Computed values

[vdW-DF-cx] hexagonal YH3O3 in P63/m, (0001) surface, 8.7 Å film: EA = 1.22 eV
[WC] RbKNaSb(110) in F-43m, no. 216, 11.5 Å film: EA = 1.56 eV
[TM] RbBiF6(11-20) in R-3, no. 148, 11.7 Å film: EA = 6.25 eV
[SCAN+rVV10] Sb2SSeTe in Cm, no. 8, two-dimensional structure, 2 layers (remark: doubtful): EA = 5.24 eV
[DFT-HSE06] TiGeO4(110) in C2/m, no. 12, 7.0 Å film: EA = 4.14 eV
[DFT-r2SCAN] CsAu2F7(001) in C2/c, no. 15, 12.6 Å film: EA = 5.74 eV
[rVV10] Ge2PtS2Te2 in C2/m, no. 12, two-dimensional structure, 2 layers: EA = 5.47 eV
[DFT-HSE06] TiSnPtSe6 in P312, no. 149, two-dimensional structure, 2 layers: EA = 5.06 eV
[DFT-PBEsol] SrAsH in P21/m, (110) surface, 15.8 Å film: EA = 3.04 eV
[HSE03] RbK2I3(10-10) in P-3m1, no. 164, 13.1 Å film: EA = 1.93 eV
[DFT (LDA)] PbSnSSe(010) in Cm, no. 8, 8.5 Å film: EA = 4.25 eV
[r2SCAN+D3(BJ)-ATM] CsPdO6I(11-20) in P312, no. 149, 7.7 Å film: EA = 5.75 eV
[DFT-HSE06] Ga3N2P(100) in C2, no. 5, 10.1 Å film: EA = 4.02 eV
[HISS] Mg2SeTe in R-3m, (11-20) surface, 10.0 Å film: EA = 3.84 eV
[DFT-HSE06] Li3SbNi2O6(010) in C2/m, no. 12, 4.5 Å film: EA = 2.76 eV
[MS-B86bl] Hf2SnS5Se, two-dimensional structure: EA = 5.26 eV